First-principles data

r²SCAN+rVV10 gives triclinic La3As4 (P-1, triclinic) a ΔEf of -1.54 eV/atom.
r²SCAN+rVV10 predicts that cubic In8SbAs7 (F-43m, cubic) has a ΔEf of -0.33 eV/atom.
r²SCAN predicts that cubic Zr3NbNi2 (Fd-3m, cubic) has a ΔEf of -0.20 eV/atom.
r²SCAN+rVV10 gives ZnZrTe3 (Pc) a ΔEf of -0.81 eV/atom.